substitutional Tl on Ge or Si sites at the Ge/Si(111) interface (1.95×10¹⁴ cm⁻²) was studied in HSE, where its segregation energy from bulk Si equals -0.37 eV, its segregation energy from bulk Ge equals 0.06 eV and its partition energy ΔE$_{part}$ (in Ge relative to in Si) equals -0.43 eV.
Within HSE, Sc in place of Ni at the interface of NiSi2(110) on Si(110) (1.59×10¹⁴ per cm²) (remark: another sort of site lies lower; a lone dopant may differ; an idealized interface; the same calculation in r2SCAN failed its lab check) is found to have an E(solute at interface) − E(solute in bulk NiSi$_{2}$) of -1.29 eV and a Δφ$_{Bn}$, doped minus clean interface of -0.19 eV.
Cl as an interstitial at the interface of GaP on Si(001) (1.69×10¹⁴ per cm²) was studied in r²SCAN, where its segregation energy from bulk Si equals -0.04 eV.
Within r²SCAN, substitutional Se on the As or P site at the In$_{0.5}$Al$_{0.5}$As/InP(001) heterointerface (0.72×10¹⁴ cm⁻²) is found to have an E(solute at interface) − E(solute in bulk InP) of 0.01 eV and an E(solute at interface) − E(solute in bulk In$_{0.5}$Al$_{0.5}$As) of -0.12 eV.